1. diamond-cubic germanium (Fd3̄m), B_{Ge}–P_{Ge}, at the measured lattice, charge 0, C3v symmetry: GGA-PBEsol B-P bond distance at the defect in the 64-site cell with one k-point 2.057 Å